monoclinic Mg2Ge2SbAs2P (C2, No. 5) by HSE12 -> volume 25.2 Å³ per atom